DFT results

Calculations on the ligand transfer F* + SOCl2 → Cl* + SOFCl, which hands Cl to a top Li atom (originally bonded to 5 F) on LiF(100) slab (surface area of 1.18 nm² per cell) with r2SCAN+rVV10 yield a d(Cl–Li) of the new bond in the product of 2.37 angstrom.